According to CCSD(T)//ωB97X-D3(BJ), gaseous Ir(acac) (name: (acetylacetonato)iridium) (remark: not checked against measurements; spin-contaminated) has an EA (vertical) of 0.42 eV.

According to ωB97M-V//ωB97X-D3(BJ), gaseous WCl5(NiPr2) (name: pentachloro(diisopropylamido)tungsten) (remark: not checked against measurements; far from the other functionals) has an EA (vertical) of 3.70 eV, an EA_ad of 3.93 eV and an anion VDE of 4.07 eV.

At the ωB97M-V//ωB97X-D3(BJ) level, gaseous VCl3(NHtBu) (name: (tert-butylamido)trichlorovanadium) (remark: not checked against measurements) shows an EA (vertical) of 2.66 eV, an EA_ad of 3.25 eV and an anion VDE of 3.67 eV.